DFT results

formula & symmetry & theory & formation energy [eV/atom] \\
\hline
Sr2BN2Cl & R-3m & BEEF-vdW & -1.6 \\